Simulation summary

Zn4S2SeTe (P1, no. 1), P1 order with 50% unlike pairs by PET-OMat-S (machine-learned potential) -> enthalpy of formation -0.7 eV atom⁻¹